1. substitutional Zr_Hf defect at the (100) 180° domain wall of Pca2_1 Hf0.5Zr0.5O2, tetragonal pattern preserved, polar layers aligned, layered cation ordering alternating along c, charge state 0, defect at (0, 0, 0) in the nonpolar parent cell, one defect per 51 Å² of wall area, wall motion with O remaining inside its cation tetrahedron: LDA on r2SCAN+rVV10 geometries (remark: not checked against measurements; depends on the cell's width) barrier for the same area of wall without the defect 0.293 eV
2. polar orthorhombic Pca2₁ ZrO2 with Al on an Zr site paired with a vacant O site at the 180° domain wall on (010), tetragonal mode preserved across the wall, polar layers in registry, charge state +1, defect pair at (0, 0, 0) and (-0.25, -0.25, 0.25) in the nonpolar parent cell, 3-fold coordinated O site, one pair per 54 Å² of wall, wall motion with O remaining inside its cation tetrahedron: HSE06 on r2SCAN+rVV10 geometries (remark: not checked against measurements) barrier for the same area of wall without the defect 0.041 eV
3. Gd in place of Hf at the 180° domain wall on (010) in polar orthorhombic (Pca21) HfO2, with the tetragonal pattern kept and the polar layers in register, charge -1, defect at (0, 0, 0) of the non-polar parent's cell, one defect per 53 Å² of wall, wall moving with oxygen staying in its cation tetrahedron: r2SCAN on r2SCAN+rVV10 geometries (remark: not checked against measurements) barrier for the same area of wall without the defect 0.282 eV
4. O vacancy at the 180° domain boundary on the (010) plane in polar Pca2₁ HfO2, locally Pbca boundary, tetragonal motif reversed, polar layers not offset, defect with charge +1 at (0.25, 0.25, 0.25) in the paraelectric parent cell, O site in 4-fold coordination, 53 Å² of boundary per defect, boundary motion via O ions crossing the metal-atom plane: r2SCAN on r2SCAN+rVV10 geometries (remark: not checked against measurements) barrier for the same area of wall without the defect 0.856 eV
5. proton bound to oxygen at the 180-degree domain wall on (100) in polar orthorhombic (Pca21) Hf0.5Zr0.5O2, with the tetragonal pattern reversed and the polar layers in register, cations ordered in planes that alternate along c, charge +1, defect at (0.25, 0.75, 0.25) of the non-polar parent's cell, 3-fold O site, one defect per 51 Å² of wall, wall moving with oxygen crossing the cation plane: HSE06 on r2SCAN+rVV10 geometries (remark: not checked against measurements) barrier for the same area of wall without the defect 0.106 eV
6. Al vacancy at the 180° domain wall on (11-20) in wurtzite AlN, armchair 180° wall, charge state -3, A = 107 Å² per defect, wall moved as a whole and held flat: r2SCAN+rVV10 (remark: not checked against measurements) barrier for the same area of wall without the defect 2.042 eV
7. substitutional Ga on the Zn site at the 180° domain wall lying in the (11-20) plane of wurtzite ZnO, armchair 180° wall, charge state +1, A = 116 Å² per defect, wall moved as a whole and held flat: r2SCAN on r2SCAN+rVV10 geometries (remark: not checked against measurements) barrier for the same area of wall without the defect 0.966 eV
8. polar orthorhombic Pca2₁ ZrO2 with Y on an Zr site paired with a vacant O site at the 180° domain wall on (010), tetragonal mode preserved across the wall, polar layers in registry, charge state +1, defect pair at (0, 0, 0) and (0.25, -0.25, -0.25) in the nonpolar parent cell, 3-fold coordinated O site, one pair per 54 Å² of wall, wall motion with O remaining inside its cation tetrahedron: PBEsol on r2SCAN+rVV10 geometries (remark: not checked against measurements) barrier for the same area of wall without the defect 0.098 eV
9. substitutional La_Zr defect at the (100) 180° domain wall of Pca2_1 ZrO2, with the tetragonal pattern reversed and the polar layers in register, charge -1, defect at (0, 0, 0) of the non-polar parent's cell, one defect per 51 Å² of wall, wall moving with oxygen crossing the cation plane: r2SCAN+rVV10 (remark: not checked against measurements) barrier for the same area of wall without the defect 0.077 eV
10. Sc_Al–O_N complex at the 180° domain wall lying in the (21-30) plane of wurtzite AlN, IDB* structure, kink-kink separation 2.5 cells, kink-mediated wall motion using the existing kinks, charge q = +1, defect at (0.333, 0.667, 0) + (0.333, 0.667, -0.5) in nonpolar-parent fractional coordinates, areal density 1/(82 Å²) on the wall: PBEsol on r2SCAN+rVV10 geometries (remark: not checked against measurements) barrier for the same area of wall without the defect 0.940 eV
11. substitutional Mg on the Al site at the 180° domain wall lying in the (21-30) plane of wurtzite AlN, kinked IDB*, kink spacing 2½ cells, migrating by kink motion, charge state -1, one defect per 82 Å² of wall: HSE06 on r2SCAN+rVV10 geometries (remark: not checked against measurements) barrier for the same area of wall without the defect 1.011 eV
12. a vacancy of Ga at the 180° domain wall on (10-10) in wurtzite GaN, the zigzag inversion boundary IDB*, charge -3, one defect per 99 Å² of wall, wall moving held flat: PBEsol on r2SCAN+rVV10 geometries (remark: not checked against measurements) barrier for the same area of wall without the defect 3.305 eV
13. substitutional N on the O site at the 180° (11-20) domain wall of LiNbO3 (R3c), wall of Y type, charge -1, defect at (0.25, 0.625, 0.875) in the non-polar parent phase's rhombohedral cell, coverage of one defect per 82 Å² of wall: r2SCAN+rVV10 (remark: not checked against measurements) barrier for the same area of wall without the defect 0.212 eV
14. substitutional Hf on the Al site at the 180° domain wall lying in the (11-20) plane of wurtzite AlN, armchair 180° wall, charge state +1, A = 107 Å² per defect, wall moved as a whole and held flat: LDA on r2SCAN+rVV10 geometries (remark: not checked against measurements) barrier for the same area of wall without the defect 1.946 eV
15. substitutional Ca on the Al site at the 180° domain wall lying in the (10-10) plane of wurtzite AlN, IDB* zigzag inversion boundary, net charge -1 on the defect, defect density on the wall 1 per 185 Å², wall moving as a whole flat front: r2SCAN+rVV10 (remark: not checked against measurements) barrier for the same area of wall without the defect 6.034 eV
16. Li in place of Al at the 180° domain wall on (10-10) in wurtzite AlN, the zigzag inversion boundary IDB*, charge -2, one defect per 93 Å² of wall, wall moving held flat: PBEsol on r2SCAN+rVV10 geometries (remark: not checked against measurements) barrier for the same area of wall without the defect 2.868 eV